Ti$_{3}$Al(0001) [P6$_{3}$/mmc]/Ba$_{3}$P$_{2}$O$_{8}$(0001) [R$\bar{3}$m] by r2SCAN+rVV10 → shortest nearest-neighbour distance across the interface 2.20 angstrom, interfacial dipole energy 4.65 eV